Calculated properties

crystal	space group	functional	elastic modulus C44 [GPa]
CsNaS	P42/mmc	GAM	-28.86